| Crystal | Space group | Case | Functional | Remark | Result | expt. |
|---|---|---|---|---|---|---|
| B2AsP | R3m | 4 + 4 superlattice | GFN1-xTB (tight binding) | - | V/N 13 A^3/atom | - |
| Si2CGe | P3m1 | +0.8% biaxial strain in the (0001) plane | PBEsol | - | phonon-limited basal-plane resistivity at 300 K 50.96 μΩ·cm; c-axis electron-phonon resistivity at 300 K 129.5 μΩ·cm; e-ph coupling constant 0.737; electron mean free path at 300 K 4.062 nm | - |
| V5RhZn2 | P-4m2 | - | PBEsol | - | computed band gap Eg 0.0 eV | - |
| TiMnRhSn | F-43m | on the lattice of TiMnCoSn | PBEsol | - | lowest zone-center optical phonon frequency (negative if imaginary) 242.7 cm^-1 | - |
| Li2TlAlSe4 | I-4 | -2% biaxial strain in the (001) plane | PBEsol+D3(BJ) | - | V/N 24 A^3/atom | - |
| KPtO6I | P312 | - | HSE06 | - | computed band gap Eg 3.9 eV | - |
| LaScCS | R3m | - | PET-OMat-S (machine-learned potential) | - | incompressibility 96 GPa | - |
| InNbS4 | P2/c | - | HSE06 | - | computed band gap Eg 0.7 eV | - |
| CsOsF6 | R-3 | - | SevenNet-0 (machine-learned potential) | - | V/N 19 A^3/atom | - |
| Pb3CdS2Se2 | R3m | - | HSE06 | without LO-TO splitting | highest-frequency Γ mode without LO–TO splitting 235 cm^-1 | - |
| Si3Ge2Sn | P3m1 | - | PET-OMat-S (machine-learned potential) | - | incompressibility 64 GPa | - |
| Cs2HgGeSe4 | I-4 | - | HSE06 | - | computed band gap Eg 1.9 eV | - |
| Sr2CaMgZn2N4 | Amm2 | - | LAK | doubtful: it includes the strain energy of another functional's geometry | ΔH_mix relative to SrCaZnN2 (I4mm) and SrMgZnN2 (I4mm) 4.324 meV per atom | - |
| Mg2In2BrCl5 | I4/mmm | - | r2SCAN | - | crystallographic density Dx 3.500 g/cm^3; avg. NN distance rNN 2.705 Å; lattice parameter a 7.004 Å; cell length c 10.35 Å; average bond length from Cl to its 2 closest atoms 2.484 Å; average bond length from Br to its 2 closest atoms 2.670 Å | - |
| Br4I3Cl | Imm2 | - | rVV10 | - | crystallographic density Dx 4.405 g/cm^3; avg. NN distance rNN 2.689 Å; lattice parameter a 6.950 Å; lattice parameter b 17.37 Å; cell length c 4.595 Å; average bond length from Cl to its 2 closest atoms 2.605 Å | - |
| Ti3Cu4Sn2 | P-62m | - | r2SCAN | doubtful | room-temperature resistivity 176 μΩ·cm | - |
| Al4PAsSb2 | P-4m2 | - | PBEsol | - | elastic stiffness c13 48.44 GPa; elastic stiffness c33 95.44 GPa; elastic stiffness c44 43.59 GPa; VRH Poisson's ratio 0.273; theoretical Vickers hardness (Hv, empirical model) 5.219 GPa; longitudinal acoustic velocity (polycrystalline average) 5.415 km s⁻¹ | - |
| BaLa2O4 | Fd-3m | - | PBEsol | - | E_f -3.2 eV per atom | - |
| NbPb2CGe2 | I-4m2 | - | SevenNet-0 (machine-learned potential) | - | E_f 0.8 eV per atom | - |
| LiFeF6 | R-3 | +5.4% shear strain between [0001] and [11-20] | PBEsol0 | without LO-TO splitting | highest-frequency Γ mode without LO–TO splitting 705 cm^-1 | - |
| IrPd | P-6m2 | - | r2SCAN | - | room-temperature resistivity 25 μΩ·cm | - |
| Y2CuZn | P4/mmm | - | rMS-RPBEl | - | E_f -0.3 eV per atom | - |
| MgMoO4 | C2/c | - | rVV10 | without LO-TO splitting | highest-frequency Γ mode without LO–TO splitting 887 cm^-1 | - |
| NbAuIn2 | P4/mmm | - | LDA | - | V/N 18 A^3/atom | - |
| CsAuBr6 | R-3 | - | LDA | - | computed smallest direct gap 0.660 eV | - |
| Ti2Nb2VN5 | P3m1 | - | r2SCAN | - | room-temperature resistivity 67 μΩ·cm | - |
| hcp In | P63/mmc | - | r2SCAN | - | lattice parameter a 3.406 Å; cell length c 5.283 Å; crystallographic density Dx 7.185 g/cm^3; avg. NN distance rNN 3.293 Å | In (tetragonal, I4/mmm): density = 7.29 g/cm³ (calculated from X-ray cell) |
| VNbMoP3 | R3 | - | PBEsol | - | V/N 14 A^3/atom | - |
| NaTaOCl4 | C2 | - | rVV10 | - | V/N 23 A^3/atom | - |
| B7N4P3 | I-4m2 | - | PBEsol | - | computed band gap Eg 0.5 eV | - |
| HfSi5C6 | R3 | - | PBEsol | - | low-frequency dielectric constant 14 | - |
| wurtzite ZnTe | P6_3mc | -1.5% uniaxial strain along [11-20] | PBEsol | - | energy difference ΔE with respect to the unstrained lattice 1.395 meV per atom; stress along the uniaxial loading direction (positive for tension) -1.016 GPa | - |